{"formula": "NiScGe", "sg": "Pnma, No. 62", "case": "(010) surface plane, film thickness 4.0 Å", "xc": "PET-OMat-S (machine-learned potential)", "surface energy per unit area [J/m²]": 1.55}
{"formula": "V2WO6", "sg": "P42/mnm, No. 136", "case": "(100) surface plane, film thickness 7.0 Å", "xc": "DFT (PBEsol)", "total magnetic moment per atom [μB per atom]": 0.35}
{"formula": "Zn2Mg2Ca3", "case": "(100) film, ~11 Å thick, indexed on the ordered crystal's axes, outermost Mg replaced by Cd", "xc": "DFT (PBEsol)", "average DOS within approximately ±0.2 eV of the Fermi level [states/eV per atom]": 0.859}
{"formula": "K2RuBr6", "sg": "C2/m", "case": "(110) surface, 11.7 Å film", "xc": "r2SCAN+D3(BJ)", "total magnetic moment per atom [μB per atom]": 0.22}
{"formula": "AlTlFr2F6", "sg": "Fm-3m, No. 225", "case": "(110) surface plane, film thickness 6.4 Å", "xc": "DFT (PBEsol)", "calculated minimum direct energy gap [eV]": 4.974}
{"formula": "SnCoHf2", "sg": "P21/m, No. 11", "xc": "r2SCAN meta-GGA", "average volume per atom [A^3/atom]": 19.4}
{"formula": "Ta4SiSe8", "sg": "F-43m, No. 216", "case": "As atom occupying a Si lattice site, 1 in every 4 substituted", "xc": "DFT (PBEsol)", "average DOS within approximately ±0.4 eV of the Fermi level [states/eV per atom]": 0.533}
{"formula": "Ba2Cu6P3", "sg": "P-62m", "xc": "r2SCAN meta-GGA", "average DOS within approximately ±0.4 eV of the Fermi level [states/eV per atom]": 0.224}
{"formula": "Ga3Nb5", "sg": "I4/mcm, No. 140", "case": "(101) surface plane, film thickness 9.0 Å", "xc": "DFT (PBEsol)", "average DOS within approximately ±0.2 eV of the Fermi level [states/eV per atom]": 0.902}
{"formula": "SnAgFrCl4F2", "sg": "C2, No. 5", "xc": "r2SCAN+SOC", "formation enthalpy [eV per atom]": -1.73}
{"formula": "TaWCo4", "sg": "P-3m1", "case": "(10-10) surface, 4.0 Å film", "xc": "PBEsol+SOC", "surface energy per unit area [J/m²]": 3.22}
{"formula": "InLa4Cl5", "sg": "P-1, No. 2", "case": "Se atom occupying a Cl lattice site (site 2 of 3), 1 in every 20 substituted", "xc": "DFT-LDA", "average DOS within approximately ±0.4 eV of the Fermi level [states/eV per atom]": 0.433}
{"formula": "Ge5Si3C6", "sg": "Cm, No. 8", "case": "Al atom occupying a Ge lattice site (site 5 of 5), 1 in every 20 substituted", "xc": "r2SCAN meta-GGA", "ΔE_sub [eV]": -0.60}
{"formula": "Zn2SeTe", "sg": "R3m, No. 160", "case": "neutral Zn-site vacancy (site 2 of 8), 48-atom supercell, referenced to the pure elements", "xc": "r2SCAN meta-GGA", "energy of formation [eV]": 3.15}
{"formula": "Co5Zr4Sc", "sg": "P4/mmm, No. 123", "xc": "r2SCAN meta-GGA", "total magnetic moment per atom [μB per atom]": 0.41}
{"formula": "Sc4AsSe4", "sg": "I4/m", "xc": "MACE-MPA-0 (machine-learned potential)", "bulk modulus B [GPa]": 53}
{"formula": "Au2Ca2Ba", "sg": "I4/mmm, No. 139", "case": "Ga atom occupying an Au lattice site, 1 in every 10 substituted", "xc": "SevenNet-0 (machine-learned potential)", "ΔE_sub [eV]": 0.68}
{"formula": "Cd3Zn2Se2Te3", "sg": "Imm2", "case": "(100) surface, 6.5 Å film", "xc": "optB88-vdW", "EA [eV]": 4.02}
{"formula": "VAgBaTe3", "sg": "P21/m, No. 11", "case": "(100) surface plane, film thickness 7.8 Å", "xc": "WC", "remark": "doubtful: it includes the strain energy of another functional's geometry", "surface energy per unit area [J/m²]": 0.47}
{"formula": "Na5BrI4", "sg": "I4/mmm, No. 139", "case": "Te atom occupying an I lattice site (site 2 of 2), 1 in every 12 substituted", "xc": "DFT-LDA", "total spin magnetic moment of the cell [μ_B]": 1, "largest atomic spin magnetic moment [μ_B]": 0.734}
{"formula": "AuAgNa2Te2", "sg": "P-6m2, No. 187", "case": "(11-20) surface plane, film thickness 7.0 Å", "xc": "r2SCAN meta-GGA", "calculated minimum direct energy gap [eV]": 1.803}
{"formula": "Sn2Zn2Sr", "sg": "P21/m, No. 11", "case": "(100) surface plane, film thickness 4.7 Å", "xc": "DFT (PBEsol)", "E_vac − E_F [eV]": 3.82}
{"formula": "ScNbPt2Sn2", "sg": "Pmn21", "case": "(100) surface, 4.4 Å film", "xc": "HSE06 hybrid DFT", "calculated energy gap [eV]": 0.41}
{"formula": "Ru5Ta", "sg": "C2/c, No. 15", "case": "neutral antisite Ru on the Ta sublattice, Ru-rich limit, 36-atom supercell", "xc": "vdW-DF3-opt1", "remark": "doubtful: it includes the strain energy of another functional's geometry", "energy of formation [eV]": 0.43}
{"formula": "Al2Ga3P4Sb", "sg": "Imm2, No. 44", "xc": "r2SCAN+rVV10", "formation enthalpy [eV per atom]": -0.47}
{"formula": "BiAlBa2O6", "sg": "Fm-3m, No. 225", "xc": "HSE06 hybrid DFT", "calculated energy gap [eV]": 1.38}
{"formula": "HfPd2Cu", "sg": "P4/mmm", "xc": "HSE06 hybrid DFT", "average DOS within approximately ±0.4 eV of the Fermi level [states/eV per atom]": 0.244}
{"formula": "TlCaI3", "sg": "P21/m, No. 11", "xc": "HSE06 hybrid DFT", "calculated minimum direct energy gap [eV]": 4.141, "directional harmonic mean hole mass ⟨1/m_h*⟩⁻¹ [mₑ]": 0.675}
{"formula": "HfSnS3Te", "sg": "Cm", "case": "neutral Hf vacancy (4-fold site), 24-atom cell", "xc": "TASK", "average DOS within approximately ±0.4 eV of the Fermi level [states/eV per atom]": 0.029}
{"formula": "Hg3Cd5O8", "sg": "P1, No. 1", "xc": "DFT-LDA", "remark": "doubtful: it includes the strain energy of another functional's geometry", "mixing enthalpy with respect to Pnma HgO and Pnma CdO [meV/atom]": -0.068}
{"formula": "Ga8Cd2P8SeS", "sg": "Pm, No. 6", "xc": "SevenNet-l3i5+D3(BJ) (machine-learned potential)", "v_t (polycrystal) [km/s]": 2.641, "elastic Debye temperature θ_D [K]": 317.5}
{"formula": "IrGaO4", "sg": "I41md", "case": "C substituting for O (next to 2 Ga and 1 Ir), 3.12% C", "xc": "r2SCAN meta-GGA", "lattice parameter a [Å]": 6.358, "lattice constant c [Å]": 6.154, "relative change in mean atomic volume [%]": 0.904}